Computed values

1. O dangling bond (back-bonded to two Hf atoms) with added H near the amorphous HfO2/monolayer MoS2 interface, within non-crystalline HfO2, 1.5 Å from interface no. 2: HSE06+D3(BJ) (remark: one site in one model; a lower structure may be missing; not checked against measurements) binding energy (positive if bound) relative to interstitial H 5.4 Å into the amorphous HfO2 (Fermi level at the VBM of monolayer MoS2) -0.44 eV, binding energy (positive if bound) relative to interstitial H 5.4 Å into the amorphous HfO2 (Fermi level at mid-gap of monolayer MoS2) 0.64 eV, binding energy (positive if bound) relative to interstitial H 5.4 Å into the amorphous HfO2 (Fermi level at the CBM of monolayer MoS2) 0.64 eV